{"formula": "adsorbed layer of O atoms on Rh(111)", "case": "1.01 nm² cell", "xc": "rev-vdW-DF2", "mean formation energy per adsorbate (1.0 per nm², against O2(g)) [eV]": -2.21, "mean formation energy per adsorbate (4.0 per nm², against O2(g)) [eV]": -2.15, "mean formation energy per adsorbate (6.0 per nm², against O2(g)) [eV]": -2.04, "mean formation energy per adsorbate (7.9 per nm², against O2(g)) [eV]": -1.97, "mean formation energy per adsorbate (9.9 per nm², against O2(g)) [eV]": -1.81, "mean formation energy per adsorbate (11.9 per nm², against O2(g)) [eV]": -1.65}
{"formula": "adsorbed layer of N atoms on Cu(111)", "case": "0.9 nm² cell", "xc": "r²SCAN+rVV10//rev-vdW-DF2", "remark": "the surface itself rearranges", "mean formation energy per adsorbate (4.4 per nm², against N2(g)) [eV]": 0.63, "mean formation energy per adsorbate (6.7 per nm², against N2(g)) [eV]": 0.81}
{"formula": "adsorbed layer of O atoms on Co(0001)", "case": "0.85 nm² cell", "xc": "rev-vdW-DF2", "remark": "not checked against measurements", "mean formation energy per adsorbate (15.3 per nm², against O2(g)) [eV]": -2.02, "mean formation energy per adsorbate (16.5 per nm², against O2(g)) [eV]": -1.95, "mean formation energy per adsorbate (18.8 per nm², against O2(g)) [eV]": -1.80}
{"formula": "CH2CHCH2(ads) on CoSi2(110), mixed Co–Si termination", "case": "1.21 nm² cell", "xc": "r²SCAN+rVV10//rev-vdW-DF2", "remark": "not checked against measurements; lies above a mixture of thinner and denser layers in rev-vdW-DF2", "mean formation energy per adsorbate (4.1 per nm², against CH4(g) and H2(g)) [eV]": 2.57, "mean formation energy per adsorbate (5.8 per nm², against CH4(g) and H2(g)) [eV]": 3.10}
{"formula": "N(CH3)2 adlayer/C49-TiSi2(021) (Si-terminated, a < c < b)", "case": "1.36 nm² cell", "xc": "optB88-vdW//rev-vdW-DF2", "remark": "not checked against measurements", "mean formation energy per adsorbate (0.7 per nm², against CH4(g), NH3(g) and H2(g)) [eV]": 0.61, "mean formation energy per adsorbate (1.5 per nm², against CH4(g), NH3(g) and H2(g)) [eV]": 0.65, "mean formation energy per adsorbate (2.2 per nm², against CH4(g), NH3(g) and H2(g)) [eV]": 0.82, "mean formation energy per adsorbate (2.9 per nm², against CH4(g), NH3(g) and H2(g)) [eV]": 0.91, "mean formation energy per adsorbate (3.7 per nm², against CH4(g), NH3(g) and H2(g)) [eV]": 1.00, "mean formation energy per adsorbate (4.4 per nm², against CH4(g), NH3(g) and H2(g)) [eV]": 1.08}
{"formula": "adlayer of SiH on the Si-terminated (110) surface of Mo3Si", "case": "1.35 nm² cell", "xc": "optB88-vdW//rev-vdW-DF2", "remark": "not checked against measurements", "mean formation energy per adsorbate (0.7 per nm², against SiH4(g) and H2(g)) [eV]": -0.55, "mean formation energy per adsorbate (3.0 per nm², against SiH4(g) and H2(g)) [eV]": -0.66, "mean formation energy per adsorbate (5.9 per nm², against SiH4(g) and H2(g)) [eV]": -0.50, "mean formation energy per adsorbate (8.9 per nm², against SiH4(g) and H2(g)) [eV]": -0.34, "mean formation energy per adsorbate (11.8 per nm², against SiH4(g) and H2(g)) [eV]": -0.28, "mean formation energy per adsorbate (13.3 per nm², against SiH4(g) and H2(g)) [eV]": -0.18}
{"formula": "an adlayer of atomic Br on Si-terminated hexagonal MoSi2(10-11)", "case": "1.07 nm² cell", "xc": "RPBE//rev-vdW-DF2", "remark": "not checked against measurements", "mean formation energy per adsorbate (0.9 per nm², against Br2(g)) [eV]": -1.41, "mean formation energy per adsorbate (2.8 per nm², against Br2(g)) [eV]": -1.29, "mean formation energy per adsorbate (3.7 per nm², against Br2(g)) [eV]": -1.27}
{"formula": "CN/ZrSi2(021) adlayer (Si-terminated substrate, axes c < a < b)", "case": "0.92 nm² cell", "xc": "r²SCAN+rVV10//rev-vdW-DF2", "remark": "not checked against measurements; the surface itself rearranges; lies above a mixture of thinner and denser layers in rev-vdW-DF2", "mean formation energy per adsorbate (7.6 per nm², against CH4(g), NH3(g) and H2(g)) [eV]": 2.68, "mean formation energy per adsorbate (9.8 per nm², against CH4(g), NH3(g) and H2(g)) [eV]": 2.76}
{"formula": "adsorbed layer of Br atoms on Mo(110)", "case": "1.12 nm² cell", "xc": "optB88-vdW//rev-vdW-DF2", "mean formation energy per adsorbate (0.9 per nm², against Br2(g)) [eV]": -2.80, "mean formation energy per adsorbate (1.8 per nm², against Br2(g)) [eV]": -2.83, "mean formation energy per adsorbate (3.6 per nm², against Br2(g)) [eV]": -2.84, "mean formation energy per adsorbate (5.3 per nm², against Br2(g)) [eV]": -2.78, "mean formation energy per adsorbate (6.2 per nm², against Br2(g)) [eV]": -2.69, "mean formation energy per adsorbate (7.1 per nm², against Br2(g)) [eV]": -2.67}
{"formula": "OH(ads) on RhAl(110), mixed Al–Rh termination", "case": "1.01 nm² cell", "xc": "RPBE//rev-vdW-DF2", "remark": "not checked against measurements; the surface itself rearranges", "mean formation energy per adsorbate (9.9 per nm², against H2O(g) and H2(g)) [eV]": -0.25, "mean formation energy per adsorbate (11.9 per nm², against H2O(g) and H2(g)) [eV]": -0.24, "mean formation energy per adsorbate (13.8 per nm², against H2O(g) and H2(g)) [eV]": -0.19}
{"formula": "an adlayer of CHC on N/Ti-terminated TiN(100)", "case": "1.07 nm² cell", "xc": "optB88-vdW//rev-vdW-DF2", "remark": "not checked against measurements; at best metastable in rev-vdW-DF2", "mean formation energy per adsorbate (10.2 per nm², against CH4(g) and H2(g)) [eV]": 4.45}
{"formula": "an adlayer of Cp on Co/Si-terminated CoSi(100)", "case": "1.56 nm² cell", "xc": "optB88-vdW//rev-vdW-DF2", "remark": "not checked against measurements", "mean formation energy per adsorbate (0.6 per nm², against CH4(g) and H2(g)) [eV]": 4.78, "mean formation energy per adsorbate (1.3 per nm², against CH4(g) and H2(g)) [eV]": 4.75, "mean formation energy per adsorbate (1.9 per nm², against CH4(g) and H2(g)) [eV]": 4.77, "mean formation energy per adsorbate (2.6 per nm², against CH4(g) and H2(g)) [eV]": 4.77, "mean formation energy per adsorbate (3.8 per nm², against CH4(g) and H2(g)) [eV]": 5.26, "mean formation energy per adsorbate (4.5 per nm², against CH4(g) and H2(g)) [eV]": 5.53}
{"formula": "CH3C adlayer on the Ir(111) surface", "case": "1.03 nm² cell", "xc": "rev-vdW-DF2", "remark": "a forced packing, past saturation", "mean formation energy per adsorbate (10.7 per nm², against CH4(g) and H2(g)) [eV]": 1.55, "mean formation energy per adsorbate (11.6 per nm², against CH4(g) and H2(g)) [eV]": 1.83}
{"formula": "CHC adlayer on the Ru(10-15) surface", "case": "1.35 nm² cell", "xc": "RPBE//rev-vdW-DF2", "remark": "at best metastable in rev-vdW-DF2", "mean formation energy per adsorbate (10.3 per nm², against CH4(g) and H2(g)) [eV]": 3.19}
{"formula": "adsorbed acac layer on Al/Sc-terminated Al3Sc(111)", "case": "1.16 nm² cell, acac: acetylacetonate", "xc": "r²SCAN+rVV10//rev-vdW-DF2", "remark": "not checked against measurements; may be too high, as it was run without spin", "mean formation energy per adsorbate (0.9 per nm², against CH4(g), H2O(g) and H2(g)) [eV]": 3.49, "mean formation energy per adsorbate (1.7 per nm², against CH4(g), H2O(g) and H2(g)) [eV]": 3.48, "mean formation energy per adsorbate (2.6 per nm², against CH4(g), H2O(g) and H2(g)) [eV]": 3.61}
{"formula": "layer of atomically adsorbed iodine on the (010) face of NiSi terminated by Ni and Si (indexed with b < a < c)", "case": "1.16 nm² cell", "xc": "RPBE//rev-vdW-DF2", "remark": "not checked against measurements", "mean formation energy per adsorbate (6.1 per nm², against I2(g)) [eV]": -0.96, "mean formation energy per adsorbate (6.9 per nm², against I2(g)) [eV]": -0.79, "mean formation energy per adsorbate (7.8 per nm², against I2(g)) [eV]": -0.69}
{"formula": "NH* adlayer on ε-TaN(10-11) (N termination)", "case": "1.12 nm² cell", "xc": "RPBE//rev-vdW-DF2", "remark": "not checked against measurements; the surface itself rearranges; a forced packing, past saturation", "mean formation energy per adsorbate (16.1 per nm², against NH3(g) and H2(g)) [eV]": 1.02, "mean formation energy per adsorbate (17.0 per nm², against NH3(g) and H2(g)) [eV]": 1.13}
{"formula": "adlayer of EtCp on Ni(111)", "case": "0.85 nm² cell", "xc": "RPBE//rev-vdW-DF2", "remark": "not checked against measurements", "mean formation energy per adsorbate (1.2 per nm², against CH4(g) and H2(g)) [eV]": 7.75, "mean formation energy per adsorbate (2.4 per nm², against CH4(g) and H2(g)) [eV]": 8.17, "mean formation energy per adsorbate (3.5 per nm², against CH4(g) and H2(g)) [eV]": 8.81}
{"formula": "an adlayer of SiH on Ni-terminated δ-Ni2Si(100) (axes b < a < c)", "case": "1.05 nm² cell", "xc": "RPBE//rev-vdW-DF2", "remark": "not checked against measurements; lies above a mixture of thinner and denser layers in rev-vdW-DF2", "mean formation energy per adsorbate (3.8 per nm², against SiH4(g) and H2(g)) [eV]": -0.64, "mean formation energy per adsorbate (5.7 per nm², against SiH4(g) and H2(g)) [eV]": -0.62}
{"formula": "layer of I adatoms on the Al-terminated (110) face of gamma-phase TiAl", "case": "1.37 nm² cell", "xc": "optB88-vdW//rev-vdW-DF2", "remark": "not checked against measurements; the surface itself rearranges; at best metastable in rev-vdW-DF2; lies above a mixture of thinner and denser layers in rev-vdW-DF2", "mean formation energy per adsorbate (5.8 per nm², against I2(g)) [eV]": -1.50}
{"formula": "adlayer of HfCp on Si-terminated HfSi(210) (axes b < c < a)", "case": "1.07 nm² cell", "xc": "r²SCAN+rVV10//rev-vdW-DF2", "remark": "not checked against measurements; lies above a mixture of thinner and denser layers in rev-vdW-DF2", "mean formation energy per adsorbate (1.9 per nm², against Hf(s), CH4(g) and H2(g)) [eV]": 4.95}
{"formula": "Cl/IrSi(011), Si-terminated, axes b < a < c", "case": "1.57 nm² cell", "xc": "r²SCAN+rVV10//rev-vdW-DF2", "remark": "not checked against measurements", "mean formation energy per adsorbate (0.6 per nm², against Cl2(g)) [eV]": -2.49, "mean formation energy per adsorbate (2.5 per nm², against Cl2(g)) [eV]": -2.46, "mean formation energy per adsorbate (5.1 per nm², against Cl2(g)) [eV]": -2.39, "mean formation energy per adsorbate (6.4 per nm², against Cl2(g)) [eV]": -2.22, "mean formation energy per adsorbate (7.6 per nm², against Cl2(g)) [eV]": -2.13, "mean formation energy per adsorbate (8.9 per nm², against Cl2(g)) [eV]": -2.01}
{"formula": "adlayer of N(CH3)2 on the Al-terminated (110) surface of Al3Ta", "case": "1.4 nm² cell", "xc": "rev-vdW-DF2", "remark": "not checked against measurements; a forced packing, past saturation", "mean formation energy per adsorbate (6.5 per nm², against CH4(g), NH3(g) and H2(g)) [eV]": 1.64}
{"formula": "atomic I overlayer on Si-terminated RhSi(011) in the MnP structure, with axes b < a < c", "case": "1.58 nm² cell", "xc": "r²SCAN+rVV10//rev-vdW-DF2", "remark": "not checked against measurements", "mean formation energy per adsorbate (10.1 per nm², against I2(g)) [eV]": -1.08}
{"formula": "adlayer of NH on the Si-terminated (111) surface of NiSi2", "case": "1.15 nm² cell", "xc": "RPBE//rev-vdW-DF2", "remark": "not checked against measurements", "mean formation energy per adsorbate (0.9 per nm², against NH3(g) and H2(g)) [eV]": 0.80}
{"formula": "an adlayer of atomic C on Al-terminated NiAl(100)", "case": "1.0 nm² cell", "xc": "r²SCAN+rVV10//rev-vdW-DF2", "remark": "not checked against measurements", "mean formation energy per adsorbate (1.0 per nm², against CH4(g) and H2(g)) [eV]": 1.08, "mean formation energy per adsorbate (4.0 per nm², against CH4(g) and H2(g)) [eV]": 1.38, "mean formation energy per adsorbate (6.0 per nm², against CH4(g) and H2(g)) [eV]": 1.67, "mean formation energy per adsorbate (8.0 per nm², against CH4(g) and H2(g)) [eV]": 1.81, "mean formation energy per adsorbate (12.1 per nm², against CH4(g) and H2(g)) [eV]": 2.43}
{"formula": "adlayer of WCp on W(110)", "case": "1.78 nm² cell", "xc": "r²SCAN+rVV10//rev-vdW-DF2", "remark": "not checked against measurements", "mean formation energy per adsorbate (5.1 per nm², against W(s), CH4(g) and H2(g)) [eV]": 5.92}
{"formula": "adsorbed acac layer on Al/Co-terminated CoAl(110)", "case": "1.6 nm² cell, acac: acetylacetonate", "xc": "rev-vdW-DF2", "remark": "not checked against measurements; the surface itself rearranges", "mean formation energy per adsorbate (3.8 per nm², against CH4(g), H2O(g) and H2(g)) [eV]": 4.30}
{"formula": "an adlayer of Al(CH3) on Al/Ir-terminated IrAl(110)", "case": "1.02 nm² cell", "xc": "r²SCAN+rVV10//rev-vdW-DF2", "remark": "not checked against measurements; at best metastable in rev-vdW-DF2; a forced packing, past saturation", "mean formation energy per adsorbate (11.7 per nm², against Al(s), CH4(g) and H2(g)) [eV]": 0.12}
{"formula": "adlayer of CH on the Si-terminated (10-12) surface of NbSi2", "case": "1.53 nm² cell", "xc": "optB88-vdW//rev-vdW-DF2", "remark": "not checked against measurements; the surface itself rearranges", "mean formation energy per adsorbate (7.8 per nm², against CH4(g) and H2(g)) [eV]": 1.19, "mean formation energy per adsorbate (9.8 per nm², against CH4(g) and H2(g)) [eV]": 1.27, "mean formation energy per adsorbate (10.4 per nm², against CH4(g) and H2(g)) [eV]": 1.31}
{"formula": "Ti-covered Al3Ti(110) surface with Al termination (atomic Ti adlayer)", "case": "1.4 nm² cell", "xc": "rev-vdW-DF2", "remark": "not checked against measurements; the surface itself rearranges; the program warned about an electronic state", "mean formation energy per adsorbate (17.1 per nm², against Ti(s)) [eV]": 0.26, "mean formation energy per adsorbate (17.9 per nm², against Ti(s)) [eV]": 0.26}
{"formula": "CH(ads) on Ti5Si3(0001), mixed Si–Ti termination", "case": "1.44 nm² cell", "xc": "RPBE//rev-vdW-DF2", "remark": "not checked against measurements; its magnetic state may differ from rev-vdW-DF2's; the program warned about an electronic state", "mean formation energy per adsorbate (2.8 per nm², against CH4(g) and H2(g)) [eV]": 0.98, "mean formation energy per adsorbate (4.2 per nm², against CH4(g) and H2(g)) [eV]": 1.18, "mean formation energy per adsorbate (6.3 per nm², against CH4(g) and H2(g)) [eV]": 1.37, "mean formation energy per adsorbate (8.3 per nm², against CH4(g) and H2(g)) [eV]": 1.55}